Computed values

Task: estimate the PET-OMat-S (machine-learned potential) result for a Ti dopant on a Si site (Ti_Si) in B20 NiSi (1/16 substitution).
Answer: substitution energy -0.98 eV

Q: What does r²SCAN give for Ca2GeP2(100) surface in #36 (5.7-Å-thick slab)?
A: The surface energy γ is 0.81 J/m².

Task: estimate the PBEsol result for Br substituting for S (next to 4 Mg) in Mg3Cd3S2Se4 in P3m1 (1 in 8) (remark: doubtful).
Answer: substitution energy 1.27 eV

Q: What does DSH give for As substituting for Mg in antifluorite Mg2Ge in Fm-3m (1 in 32)?
A: The largest atomic spin magnetic moment is 0.054 Bohr magnetons.